Calculated properties

With r2SCAN+rVV10, we obtain for wurtzite ZnO with 50% Mg on the cation sublattice ((0001) film at -2% biaxial strain, one quasi-random Zn24Mg24O48 cell, single domain) an electronic (clamped-ion) part of the piezoelectric coefficient e33 of -0.45 C m⁻², an e33 − e33^(0), with e33^(0) the clamped-ion term of 1.66 C m⁻² and a clamped-ion elastic constant C33 of 316 GPa.
Calculations on an N vacancy near the interface of Si3N4 deposited on the polar faces of GaN (6.0 Å into the GaN from interface 2, the N face, (000-1), of GaN against Si3N4, at a site bonded to 4 Ga) with HSE06 (remark: one site in one model; a metastable level; this method missed its lab check) yield a +2/+1 CTL referenced to the VBM of amorphous Si3N4 of 0.06 eV and a trap level (+2/+1) below EC of a-Si3N4 of 4.39 eV.
With PBE0-D3(BJ)//ωB97X-D3(BJ), we obtain for the gas-phase dissociative ionization e⁻ + ZrCp(NH2)3 → Zr(NH2)3 + Cp⁺ + 2 e⁻ (remark: not checked against measurements) a thermochemical threshold Eth(0 K) of 12.23 eV.
With B2GP-PLYP-D3(BJ)//ωB97X-D3(BJ), we obtain for the gas-phase ion-pair formation e⁻ + HfCl4(py) → HfCl4⁻ + pyridine⁺ + e⁻ (py: pyridine) (remark: not checked against measurements) a thermochemical threshold Eth(0 K) of 9.17 eV.
Calculations on an isolated Li⁰–Sc⁰ atom pair (lowest electronic state found, head-on collision, by centre-of-mass energy) with scalar-relativistic CCSD(T) (remark: not checked against measurements) yield a r_min at 1 eV of 1.929 Å, a r_min at 3 eV of 1.549 Å, a r_min at 10 eV of 1.189 Å, a r_min at 30 eV of 0.925 Å, a r_min at 100 eV of 0.635 Å and a r_min at 300 eV of 0.4194 Å.
With scalar-relativistic PBE0, we obtain for an isolated pair of neutral Li and Cu atoms (lowest electronic state found, head-on collision, by centre-of-mass energy) (remark: not checked against measurements) a r_min at 1000 eV of 0.2633 Å and a r_min at 3000 eV of 0.1554 Å.
With HSE06 on r2SCAN geometries, we obtain for an In atom (neighbours O at 2.09, 2.15, 2.18 and 2.20 Å; nearest metal Ga at 3.23 Å; 1.9 Å from the defect) with the most spin in its sphere at an O vacancy (charge +1; the missing O was bonded to 1 In and 2 Ga; nearest metals In at 1.9 Å, Ga at 1.9 Å, Ga at 2.3 Å, Ga at 3.1 Å and Ga at 3.7 Å) in amorphous indium gallium oxide with an atomic In:Ga ratio of 1:2 (remark: a learned potential made the glass; this form is never the stable one in HSE06) a local s spin magnetization inside the PAW sphere of 0.085 electrons, a p contribution to the atom's net spin in its projector augmented-wave (PAW) sphere of 0.054 electrons and a local d spin magnetization in the PAW sphere of 0.015 electrons.
With r2SCAN molecular dynamics, we obtain for one impact of a neutral 25 eV Ar atom on bare Mo(110) surface (incident along the normal, on a line that passes 0.87 Å from Mo at the top and 0.84 Å from Mo 2.1 Å below the top, slab at 0 K, depths below the host's highest atom, negative above it) (remark: one trajectory, not a mean) a kinetic energy of the projectile at t = 1.2 fs of 25.03 eV, a kinetic energy of the projectile at t = 7.1 fs of 25.00 eV, a kinetic energy of the projectile at t = 13 fs of 24.80 eV, a kinetic energy of the projectile at t = 19 fs of 23.77 eV, a kinetic energy of the projectile at t = 25.3 fs of 16.90 eV and a kinetic energy of the projectile at t = 30 fs of 7.44 eV.
Calculations on the TiN/Al0.67Sc0.33N/TiN stack in short circuit ((0001)-oriented wurtzite film, Ti-terminated (111) electrodes) (8 cation planes thick, ordered alloy with zigzag chains of the rarer cation, rock-salt TiN strained to fit the film, abrupt single-domain model, with 2/3 N added for each outermost cation at its top interface, polarized toward the top interface) with LDA on r2SCAN+rVV10 geometries (remark: not checked against measurements; the electrode is strained by up to 5.6%) yield a Φn(top interface) − Φn(stoichiometric top interface) of -0.03 eV.
Calculations on a Cl atom (in Cl5Si2; bonded to Si; one of 2 alike) of reacted Si2Cl6 (split into Cl5Si2 (on Al and O) and Cl (on Al)) on bare α-Al2O3(0001) (coverage 0.73 per nm²) with r2SCAN ΔSCF on r2SCAN+rVV10 geometries (remark: not checked against measurements; other products may be lower) yield a Cl 2p3/2 binding energy shift relative to Cl bonded to Si in gas-phase Si2Cl6 of -1.95 eV, an initial-state contribution to the chlorine 2p3/2 chemical shift from chlorine bonded to silicon in Si2Cl6 vapour of -1.08 eV and a final-state component ΔE_final of the Cl 2p3/2 shift from Cl bonded to Si in Si2Cl6 gas of -0.87 eV.
With ωB97M-V//ωB97X-D3(BJ), we obtain for the gas-phase dissociation PMe2(NCO)⁻ (in loosely held pieces) → PMe(NCO) + CH3⁻ (remark: not checked against measurements; the ion is at best metastable; a dipole-bound anion wouldn't show in this basis) an E_diss at 0 K of 3.01 eV.
With r2SCAN+rVV10, we obtain for P21/c ZrO2 (clamped to the polar phase's (001) plane at +3% biaxial strain, in its own lowest orientation) a lattice parameter β of the monoclinic cell of 99.5 °, a volume per cation of 35.68 Å3 and a mean of the two in-plane normal stresses (positive in tension) of 3.8 GPa.
Calculations on a complex of interstitial F and interstitial H (F_{i}–H_{i}) in monoclinic hafnium dioxide (net spin 1 μB at charge -1 and 0 μB at charge -2, in a metastable form at charge -1) with HISS (remark: one charge is never the lowest (negative U); the pair isn't bound at some charges) yield a ΔQ (-1/-2) of 3.48 amu^½ Å and a largest atom displacement on changing charge state, -1/-2 of 0.48 Å.
With rev-vdW-DF2, we obtain for trifluoroacetylacetone (enol) adsorbed on bare Cu(111) (coverage 1.14 per nm², intact) (remark: the same calculation in r2SCAN+rVV10 missed its lab check) an adsorption energy, negative when adsorption is favourable of -0.54 eV.
Calculations on a vacancy of S beside a vacancy of S across the layer in free-standing monolayer 2H-MoS2 with HSE06 (remark: not checked against measurements) yield a binding energy (energy released on pairing) for neutral pair from neutral constituents of 0.04 eV.
Calculations on SiMe2Cl2 adsorbed on bare Si(100), with buckled dimers (p(2×2)) (coverage 0.85 per nm², intact) with ωB97M-V//r2SCAN+rVV10 (remark: the same calculation in r2SCAN+rVV10 missed its lab check; at best metastable, as a reacted form is lower in r2SCAN+rVV10) yield an adsorption energy, negative when adsorption is favourable of -0.75 eV.
With transition-state theory on r2SCAN-D4//PBE0-D3(BJ), we obtain for the gas-phase reaction ZnH(NEtMe) → ZnH(NHMe) + C2H4 (remark: not checked against measurements) a log10 of the high-pressure-limit unimolecular rate constant k∞ in s⁻¹ at 200 °C of -15.5, a log10 of the high-pressure-limit unimolecular rate constant k∞ in s⁻¹ at 300 °C of -10.4 and a log10 of the high-pressure-limit unimolecular rate constant k∞ in s⁻¹ at 400 °C of -6.8.
With ωB97M-V//ωB97X-D3(BJ), we obtain for gaseous SiCl3 (name: silicon trichloride) a Cl 3p component of the MO emptied upon vertical ionization of 38 %, a Si 3p component of the MO emptied upon vertical ionization of 31 %, a Si 3s component of the MO emptied upon vertical ionization of 26 %, a contribution from outside the free atoms' occupied shells to the orbital emptied by vertical ionisation of 5 % and a root-mean-square orbital radius r_rms of the electron removed by vertical ionization of 1.9 Å.
With r2SCAN, we obtain for 90° Shockley partials in zinc telluride [F-43m, no. 216] (Burgers vector 1/6⟨112⟩, line along ⟨110⟩, glide plane (111), lowest core structure found, dipole array with cores 20 Å apart) (remark: not checked against measurements; the cell has little or no gap, so it may not be converged) a minimum Zn-Te bond length at the Zn core of 2.56 Å, a maximum Zn–Te bond length at the Zn core of 2.80 Å and a Zn-Zn bond length at the Zn core of 2.60 Å.
Calculations on one triplet O2 molecule in porous organosilicate glass (SiCOH) with two methyl groups to three Si (modelled as Si27C18O45H54) (at one cell's bottleneck, centred 2.62 Å from the nearest atom of the undisturbed glass, closest contact O to H 2.75 Å) with rev-vdW-DF2 on r2SCAN+rVV10 geometries (remark: not checked against measurements; the glass is a bond-switching model; the search can miss sites where the gas takes an electron or reacts; a lower path may be missing; the top is approximate, as no saddle converged) yield an activation energy for permeation, from the gas phase to the top of the easiest path through the glass of -0.17 eV and an overall diffusion barrier along the optimal minimum-energy path (MEP) through the glass, referenced to the lowest-energy site of 0.04 eV.
Calculations on cyclo[CCH(O)CHCHCHCH2]* + * → cyclo[CCH(O)CHCHCHCH]* + H* over Rh(211) with harmonic transition-state theory on optB88-vdW//rev-vdW-DF2 (remark: the same calculation in rev-vdW-DF2 missed its lab check on barriers) yield a log10 of the rate constant of the forward reaction in s⁻¹ at 200 °C of 6.4, a log10 of the rate constant of the forward reaction in s⁻¹ at 300 °C of 7.6, a log10 of the rate constant of the forward reaction in s⁻¹ at 400 °C of 8.5 and a log10 of the reverse rate constant in s⁻¹ at 300 °C, per site at unit coverages of 4.1.
Calculations on Cu on Ag's site next to a vacancy of Ag in Ag [Fm-3m] (in the lowest form on its migration path) with PBEsol (remark: a rival form or path lies close; this method missed its lab check) yield a trace of the relaxation volume tensor of -10.1 Å3.
Calculations on loss of one H atom from adsorbed CH2CC to the surface, forming CHCC* and H*, on Si-terminated NiSi2(111) with r2SCAN+rVV10//rev-vdW-DF2 (remark: the same calculation in rev-vdW-DF2 missed its lab check) yield a barrier height from the adsorbed reactant to the transition state of 1.71 eV.
With r2SCAN+rVV10 on rescaled r2SCAN geometries, we obtain for H trapped at a vacancy of Si in TiSi2 [Cmcm] (the lowest of the inequivalent Si sites, H next to 3 Ti and 3 Si, including the vacancy's formation, H taken from H2 gas, removed Si referred to the pure element) (remark: not checked against measurements) a solution energy without ZPE correction of 0.85 eV and a solution energy with zero-point vibrational energy (ZPVE) evaluated at the r2SCAN level of 0.86 eV.
With HSE06, we obtain for nitrogen substituting for oxygen in amorphous indium gallium zinc oxide (In:Ga:Zn = 2:2:1) (at an O site originally bonded to In at 2.04 Å, In at 2.06 Å, In at 2.07 Å) (remark: a learned potential made the glass; not checked against measurements, and a related check on crystals missed; one site in one model) a charge-state transition level (+1/-1) referenced to the VBM of 1.31 eV.
With LC-ωPBE-D3(BJ)/SMD//B3LYP-D4, we obtain for the reaction in water with reactants H3PO4 and SiH(OSiH3)3 and products Si(OSiH3)3(OP(O)(OH)2) and H2 (undissociated molecules at 1 mol/L in pure water, no explicit solvent) (remark: checked against only a few measurements) a reaction free energy at 25 °C of -79.1 kJ/mol.
Calculations on the gas-phase ligand exchange TiBr4 + SiH2Cl2 → TiHBr3 + SiHBrCl2 with transition-state theory with Eckart tunneling on PBE0-D3(BJ)//ωB97X-D3(BJ) (remark: not checked against measurements; part of the path wasn't followed, so the barrier may be higher) yield a log10 k at 100 °C (high-pressure limit, k in cm³ molecule⁻¹ s⁻¹) of -28.1, a log10 k at 200 °C (high-pressure limit, k in cm³ molecule⁻¹ s⁻¹) of -25.3, a log10 k at 300 °C (high-pressure limit, k in cm³ molecule⁻¹ s⁻¹) of -23.4 and a log10 k at 400 °C (high-pressure limit, k in cm³ molecule⁻¹ s⁻¹) of -22.1.
Calculations on a 5-layer stack of WS2 in AbA BcB AbA BaB CbC stacking (sites lettered from the bottom, anions in capitals) with rev-vdW-DF2 with spin-orbit coupling (remark: not checked against measurements) yield a valence band edge Ev at the zone centre relative to the vacuum above the top surface of -5.277 eV, a proportion of the valence-band-edge state localised in layer 1 from the bottom of 9 %, a proportion of the valence-band-edge state localised in layer 2 from the bottom of 38 %, a proportion of the valence-band-edge state localised in layer 3 from the bottom of 35 %, a proportion of the valence-band-edge state localised in layer 4 from the bottom of 16 % and a proportion of the valence-band-edge state localised in layer 5 from the bottom of 2 %.
With r2SCAN on r2SCAN+rVV10 geometries, we obtain for one H2 molecule in amorphous-phase TiO2 (at one cell's bottleneck, in a ring of 5 Ti and 5 O atoms, centred 1.11 Å from the nearest atom of the undisturbed glass, closest contact H to O 1.98 Å) (remark: not checked against measurements; a learned potential made the glass; for the intact gas, which may also react with the glass) an activation energy for permeation, from the gas phase to the top of the easiest path through the glass of 1.57 eV and an overall diffusion barrier along the optimal minimum-energy path (MEP) through the glass, referenced to the lowest-energy site of 1.27 eV.
With LAK on r2SCAN geometries, we obtain for an O atom (bonded to 1 In, 1 Ga and 1 Zn; 2.87 Å from the defect) at interstitial H (charge +1; as a hydroxyl; nearest metals Zn at 2.3 Å, Zn at 2.5 Å, Zn at 2.5 Å, In at 2.6 Å and In at 2.7 Å) in amorphous oxide with a metal composition of In:Ga:Zn = 3:1:2 (remark: such values missed their lab check; a learned potential made the glass; the sign means little, as η is near 1) a ¹⁷O C_Q of -4.91 MHz.
Calculations on an O atom (bonded to 2 In and 1 Zn; 3.64 Å from the defect) at an O vacancy holding one H (charge +1; as H on metal; the missing O was bonded to 2 Ga and 1 Zn; nearest metals Ga at 1.8 Å, Ga at 2.0 Å, Zn at 2.7 Å, Zn at 2.9 Å and Zn at 3.2 Å) in melt-quenched amorphous InGaZnO4 (quench rate 3 K/ps) with HSE06 on r2SCAN geometries (remark: such values missed their lab check; a learned potential made the glass) yield a ¹⁷O C_Q of 4.93 MHz.
Calculations on the intermediate in the aqueous oxidation of the Si-Si bond of SiH2-Si on an edge of a ten-atom cage cut from silicon and capped with H, as on a (100) face (a cluster model of silicon) by HO2⁻ (3 further explicit waters, etchant at 1 mol/L, multistep oxidation; at this point: adduct) with B3LYP-D4/C-PCM yield a Si–Si distance to the leaving group of 2.366 Å, a length of the new Si-O bond of 1.859 Å and an angle of the new bond relative to the bond to the leaving group of 86 °.